Simulation summary

Ca2Rh4InGa3 (P-4m2), neutral In-on-Rh antisite (site 1 of 3), 30-atom cell by DFT-PBEsol → N(E) within ~0.4 eV of EF 0.449 states/eV per atom
1T-ZrTe2 (P-3m1), Fe substituting for Zr, 1 in 9 by DFT (LDA) (remark: doubtful: it includes the strain energy of another functional's geometry) → energy of substitution 4.09 eV
PdAu2Al6 (Immm), (001) surface, 6.3 Å film by DFT-PBEsol → workfunction 4.58 eV
N2OSi2 (Cmc21), substitutional ruthenium on the silicon site, Ru doping level: 25% by evGW0@r2SCAN → calculated widest band gap in the vicinity of the Fermi level 2.398 eV, calculated occupied-unoccupied gap 2.398 eV
(001) Cu4S4Zr surface (I-42m), 16.0-Å-thick slab by MS0 → EA 4.38 eV
Au4Sc3 (I4/mmm) by DFT-r2SCAN → unit-cell parameter a 3.584 Å, unit-cell edge length c 21.16 Å, crystal density 11.28 g/cm^3, mean nearest-neighbour distance 2.812 Å, average distance between Sc and its 5 nearest neighbours 2.830 Å
AlIn3NP3 (Cm) by PET-OMAD-S (machine-learned potential) → average volume per atom 21.5 Å3/atom
Pu4BiSb3 (Pm-3m) by DFT (LDA) → net magnetic moment μ 2.51 μB/atom
As3Nb4P3Ta2 (C2), substitutional germanium on the phosphorus site (next to 3 Nb and 3 Ta), 1 out of 9 by r2SCAN+D3(BJ)-ATM → energy of substitution 1.81 eV
(110) HfMoNiTi surface (P4mm), 11.2-Å-thick slab by DFT-HSE06 → workfunction 4.10 eV
Al2Ba2Zn (C2/m), substitutional gold on the zinc site, 1 out of 7 by r2SCAN+SOC (remark: doubtful: it includes the strain energy of another functional's geometry) → energy of substitution -1.05 eV
ordered ZnSe0.5Te0.5 (I-42d) by DFT-PBEsol → K0 57 GPa